With DD-PBE0 on HSE06 geometries, we obtain for La on Zr's site next to Nb on Zr's site in monoclinic ZrO2 in P21/c (charge +1, spin 1/2, about C1 symmetry, nucleus: Zr with 7 O at 2.03 to 2.51 Å, 2.51 Å from the atom with the most spin) (remark: a lower, rearranged state exists) a quadrupole coupling eQVzz/h of ⁹¹Zr of 28.2 MHz and a net spin on the atom (in its Voronoi cell) of -0.015 electrons.